formula & symmetry & case & functional & fractional contribution of the defect's phosphorus atom to the kinetic energy of the mode & higher of the kinetic energy distribution (KED) fractions for the 2 gallium atoms 2.23 Å from the defect's phosphorus & lesser of the fractional contributions to the mode kinetic energy from the 2 Ga neighbours 2.23 Å away from the P of the defect & vibration angle of the defect's P atom with respect to the c-axis [degrees] \\
\hline
wurtzite GaN & P63mc & F on N's site next to P on N's site, charge +2, Cs symmetry, local vibrational mode: the 4th highest of 4, in a phonon gap & r²SCAN & 0.74 & 0.12 & 0.11 & 89 \\